Q: What does HISS give for a (010) film of Co₅Pt₆Cu (approximately 11 Å in thickness, {110}-oriented in the parent tetragonal frame, nickel in place of the outermost cobalt)?
A: The calculated band-gap energy is 0.00 eV.

Q: What does HSE06 give for a (11-20)-oriented surface of ScSnO₂ [R-3m, rhombohedral] (film 6.4 angstroms in thickness)?
A: The calculated band-gap energy is 0.43 eV.